r²SCAN+U run on Ba₃LaMo₃O₁₂ (P-1), (001) slab finished: IP = 2.84 eV
r²SCAN run on ordered Cd₀.₅Zn₀.₅Sb (P2₁/m), (10-2) slab finished: IP = 4.26 eV
r²SCAN run on AgHgSiF₇ (I2₁2₁2₁), (001) slab finished: IP = 7.84 eV
r²SCAN+rVV10 run on Cs₄SnTe₄ (P-43m), (100) slab finished: IP = 3.95 eV